Simulation summary

| formula | space group | system | functional | remark | result | expt. |
|---|---|---|---|---|---|---|
| beta-BeO | - | N_O defect, with 6.25% nitrogen | DFT (PBEsol) | - | M_tot per cell 1 μ_B; largest on-site spin moment 0.488 μ_B | - |
| Cu2Sb-type MnAlGe | P4/nmm | - | DFT (PBEsol) | - | formation energy per atom -0.23 eV per atom | - |
| CoNi3O6 | R3 | - | DFT (PBE) | - | magnetic moment 0.30 μB per atom | - |
| alpha-cristobalite SiO2 | P41212 | (001) surface, 7.0 Å film | PW91 | - | electron affinity (EA) 4.51 eV | SiO2 (phase not stated): electron affinity = 0.9 eV |
| zinc-blende CdTe | F-43m | (110) surface, 9.2 Å film | DFT (PBEsol) | - | surface formation energy 0.27 J m⁻² | - |
| ZrO2 | Pca21 | (010) facet, 10.1 Å slab | DFT (LDA) | doubtful: it includes the strain energy of another functional's geometry | surface formation energy 2.10 J m⁻² | ZrO2 (monoclinic, P21/c): mean surface energy = 2.9 J/m² (surface enthalpy, hydrated surface, averaged over facets, calorimetry on nanoparticles) |
| 1T-SnSe2 | - | two-dimensional crystal, 2 layers thick | hybrid DFT (HSE06) | - | electron affinity (EA) 5.16 eV | SnSe2 (P-3m1): electron affinity = 5.18 eV (n-type) |
| SnSi2GeO8 | C2 | - | DFT (PBEsol) | - | CBM effective mass 0.60 m_e | - |
| Ta4N5 | I4/m | (001) facet, 6.4 Å slab | SevenNet-0 (machine-learned potential) | - | surface formation energy 1.25 J m⁻² | - |
| FeB | - | slab cut parallel to the (001) plane, film thickness ~7 Å | DFT (PBEsol) | - | DOS within ~0.2 eV of E_F 0.801 states/eV per atom; spin polarisation in the vicinity of the Fermi level -62.06 %; largest on-site spin moment 1.672 μ_B | - |
| MnPt3 | - | slab cut parallel to the (111) plane, film thickness ~9 Å | DFT (PBEsol) | - | a-axis length 5.477 Å; average distance from each atom to its closest neighbor 2.697 Å; thickness d from the bottommost to the topmost atom 6.759 Å | - |
| NaCdSb | Pnma | Va_Na^0 defect, cell size N_atoms = 24 | DFT (r2SCAN) | - | average nearest-neighbor outward relaxation at the defect site -0.032 Å; largest displacement of a host atom 0.103 Å | - |
| SnS | Pnma | (010) facet, 4.0 Å slab | rVV10 | - | electron affinity (EA) 4.06 eV | SnS (Pnma): electron affinity = 3.65 eV (single crystal, 300 K, XPS and IPES) |
| AlBN2 | - | slab cut parallel to the (11-20) plane, thickness ≈ 8 Å, indexed as {110} in the underlying cubic cell, Sc substituted for the outermost Al | PBEsol0 | - | calculated bandgap 3.30 eV | - |
| Be4CuAl | Cm | Va_Be^0 defect (12-fold site), (110) biaxial strain ε = -4.5%, 36-atom cell, relative to the pure elements | PW91 | doubtful: it includes the strain energy of another functional's geometry | formation enthalpy 0.21 eV | - |
| HfTaTe4 | P2/m | - | r²SCAN+D3(BJ) | - | DOS within ~0.4 eV of E_F 0.469 states/eV per atom | - |
| Au2Ag5PdIn2 | Pm | - | DFT (PBEsol) | - | atomic volume 17.5 Å³ per atom | - |
| CoPtSi2 | Pmc21 | (010) surface, 5.9 Å film | DFT (r2SCAN) | - | vacuum work function 4.71 eV | - |
| Mn2SSe | R-3m | - | DFT (LDA) | - | largest on-site spin moment 4.344 μ_B | - |
| VSnO4 | Cmmm | (100) facet, 13.0 Å slab | DFT (PBEsol) | - | electron affinity (EA) 6.33 eV | - |
| SnO2 | P3121 | (0001) facet, 10.6 Å slab | DFT (PBE) | - | average distance from each atom to its closest neighbor 1.958 Å; film thickness t from the outermost nuclear positions 8.166 Å; separation of the closest pair of atoms 1.933 Å | - |
| ordered Mg0.5Zn0.5O | R-3m | Zn_Mg^0 defect, 28-atom supercell under +2.4% (0001) biaxial strain ({111} of the parent cubic lattice), pure-element chemical potentials | MACE-MPA-0 (machine-learned potential) | - | formation enthalpy 2.79 eV | - |
| In2Al3As2Sb3 | Cm | - | PBE+D3 | - | calculated widest DOS gap near the Fermi level E_F 0.400 eV; calculated energy gap between occupied and unoccupied states 0.400 eV | - |
| InGaPAs | Pmm2 | P_As^0 defect, cell size N_atoms = 32 | DFT (r2SCAN) | - | average nearest-neighbor outward relaxation at the defect site -0.061 Å; largest displacement of a host atom 0.065 Å | - |